First-principles data

Within DFT (r2SCAN), the Ta_Ge defect in alpha-quartz GeO₂ is found to have a distance from the Ta atom to its nearest neighbour, O (charge +1) of 1.86 Å, a displacement of the Ta atom from the lattice site (charge +1) of 0.06 Å, a distance from the Ta atom to its nearest neighbour, O (charge -1) of 1.89 Å and a displacement of the Ta atom from the lattice site (charge -1) of 0.40 Å.
Ta on Hf's site in monoclinic HfO2 (P21/c) was studied in DFT (r2SCAN), where its distance from the Ta atom to its nearest neighbour, O (charge 0) equals 2.02 Å, its displacement of the Ta atom from the lattice site (charge 0) equals 0.03 Å, its distance from the Ta atom to its nearest neighbour, O (charge -1) equals 2.10 Å and its displacement of the Ta atom from the lattice site (charge -1) equals 0.06 Å.
The Ta_Si defect in sinoite (Si₂ON₂) was studied in hybrid DFT (HSE06) (remark: this charge state isn't settled), where its distance from the Ta atom to its nearest neighbour, O (charge -4) equals 1.96 Å and its displacement of the Ta atom from the lattice site (charge -4) equals 0.77 Å.
The Ta_Zr defect in tetragonal ZrO₂ was studied in hybrid DFT (HSE06) (remark: this charge state isn't settled), where its distance from the Ta atom to its nearest neighbour, O (charge +1) equals 1.93 Å, its displacement of the Ta atom from the lattice site (charge +1) equals 0.01 Å, its distance from the Ta atom to its nearest neighbour, O (charge 0) equals 2.01 Å, its displacement of the Ta atom from the lattice site (charge 0) equals 0.01 Å, its distance from the Ta atom to its nearest neighbour, O (charge -2) equals 2.06 Å and its displacement of the Ta atom from the lattice site (charge -2) equals 0.32 Å.
Within DD-RSH-CAM, Ta on Y's site in rhombohedral YOF (R-3m) is found to have a distance from the Ta atom to its nearest neighbour, O (charge -2) of 2.01 Å, a displacement of the Ta atom from the lattice site (charge -2) of 0.97 Å, a distance from the Ta atom to its nearest neighbour, O (charge -3) of 1.90 Å and a displacement of the Ta atom from the lattice site (charge -3) of 0.74 Å.
Within hybrid DFT (HSE06), the Taᵢ defect in cubic In₂O₃ (remark: this charge state isn't settled) is found to have a distance from the Ta atom to its nearest neighbour, O (charge +5) of 1.94 Å and a distance from the Ta atom to its nearest neighbour, O (charge +4) of 1.93 Å.
Interstitial Ta in ferroelectric LiNbO3 (R3c) was studied in hybrid DFT (HSE06) (remark: the guest may have taken a host atom's site; this charge state isn't settled), where its distance from the Ta atom to its nearest neighbour, O (charge +5) equals 1.92 Å and its distance from the Ta atom to its nearest neighbour, O (charge +4) equals 1.92 Å.